RPBE on rescaled r²SCAN geometries predicts that the C_i-O_i defect pair in Mo in Im-3m, cubic (108-site supercell, 2.64 Å apart, sharing 2 host neighbours, C beside 6 Mo, O beside 4 Mo) (remark: not checked against measurements; the interaction reaches far, so further shells and periodic images may matter) has a binding energy (positive for attraction) of 0.388 eV. RPBE on rescaled r²SCAN geometries gives interstitial hydrogen paired with off-centre substitutional oxygen on the nickel site in nickel silicide (NiSi) in Pnma, orthorhombic (MnP type structure, 96-site supercell) (remark: not checked against measurements; may include binding to the vacancy beside O) a binding energy of the lowest-energy configuration found (positive = attractive) of 0.413 eV. r²SCAN+rVV10 on rev-vdW-DF2 geometries predicts that one Hf atom on free-standing monolayer 1H-TaS2 with O in place of one S of the upper face (remark: this method missed its lab check; noisy, as this method makes the sheet falsely magnetic) has a depth of the deepest binding site below the free-atom energy (positive if bound) of 7.74 eV, a penetration transition-state energy vs. free atom of -4.38 eV, an energy relative to an adatom on the pristine sheet at its deepest site of -0.71 eV and an energy relative to an adatom on the pristine sheet at the transition state for passing through of 2.64 eV. PBEsol on rescaled r²SCAN geometries gives the Cl-F pair (Cl off-centre on a vacant Ru site and F off-centre on a vacant Ru site) in Ru in P6₃/mmc, No. 194 (96-site supercell) (remark: the same calculation in r2SCAN missed its lab check on indium's pairs in Cu and Ag; may include binding to the vacancies beside the guests; the two sharing one site, which wasn't tried, may be lower) a binding energy of the lowest-energy configuration found (positive = attractive) of 1.389 eV. PBEsol on rescaled r²SCAN geometries gives the Ru-O pair (Ru on Cu's site and interstitial O) in CuAl2 in I4/mcm (θ phase structure, 96-site supercell, 5.71 Å apart, sharing no host neighbours, O beside 4 Al) (remark: not checked against measurements; may not be converged with the k-mesh) a binding energy (positive for attraction) of 0.007 eV. rev-vdW-DF2 on r²SCAN+rVV10 geometries predicts that one lead atom on free-standing monolayer 1H-WS2 with oxygen in place of one sulfur of the upper face (remark: the same calculation in r2SCAN+rVV10 missed its lab check) has a depth of the deepest binding site below the free-atom energy (positive if bound) of 1.07 eV, a penetration transition-state energy vs. free atom of 7.05 eV, an energy relative to an adatom on the pristine sheet at its deepest site of -0.08 eV and an energy relative to an adatom on the pristine sheet at the transition state for passing through of 8.04 eV. rev-vdW-DF2 on r²SCAN+rVV10 geometries predicts that one Si atom on free-standing monolayer h-BN with a vacancy cluster of one B and its three nearest neighbours (remark: barely checked against measurements) has an E(host) + E(free atom) − E(host + atom) at the lowest-energy site of 2.64 eV and a deepest-site energy referenced to an adatom on the defect-free sheet of -1.87 eV. r²SCAN gives the Ir_Cu + C_i defect complex in Cu in Fm-3m, cubic (108-site supercell) (remark: not checked against measurements) a binding energy of the lowest-energy configuration found (positive = attractive) of 0.494 eV. RPBE on rescaled r²SCAN geometries gives the Mo_Al + H_i defect complex in Al in Fm-3m, cubic (108-site supercell, 4.35 Å apart, sharing 1 host neighbour, H beside 4 Al) (remark: not checked against measurements; may not be converged with the k-mesh) a binding energy (positive for attraction) of -0.020 eV.